Calculated properties

- La₅Pb₃Cl (P6₃/mcm), neutral chlorine vacancy defect, 36-atom supercell: PBEsol largest atomic spin magnetic moment 0.057 Bohr magnetons
- HfTi2NbN4 (P3m1), Mo substituting for Ti (site 1 of 2), 1 in 8: PBE unit-cell edge length a 2.999 Å, unit cell dimension c 10.72 Å, average distance from the dopant site to its 6 nearest neighbors 2.159 Å, relative change in mean atomic volume 0.130 %
- SnSi₅ (P3̄m1), indium replacing silicon (site 4 of 5), on 1 of 30 sublattice sites: LDA energy of substitution 0.83 eV
- Ni2Si (Pnma), (100) surface, 7.5 Å film: PBE mean nearest-neighbor separation 2.312 Å, height difference between the highest and lowest nuclei in the film 6.651 Å, minimum interatomic distance 2.270 Å